Simulation summary

Compound & Symmetry & System & Method & Frequency below which heat is carried in 100 nm grains (50%) [cm-1] & Frequency below which heat is carried in 100 nm grains (90%) [cm-1] \\
\hline
MoO2 & R3m & at 300 K & r2SCAN+U+rVV10 & 170 & 307 \\
monoclinic YBiO4 & C2/c & temp. 600 K & r2SCAN & 73 & 365 \\
tetragonal TiSnO4 & I-4m2 & temp. 600 K & r2SCAN & 104 & 299 \\
triclinic CrPS4 & P-1 & temp. 600 K & r2SCAN+rVV10 & 63 & 204 \\
monoclinic ZrTeSe4 & P2/m & temp. 300 K & r2SCAN+rVV10 & 44 & 122 \\
alpha-IrSn4 & - & temp. 600 K & r2SCAN & 38 & 93 \\
monoclinic Y2CoPdO6 & P2_1/c & temp. 300 K & r2SCAN+U & 82 & 245 \\
Li3Ni2SbO6 & C2/m & at 300 K & r2SCAN+U & 94 & 290 \\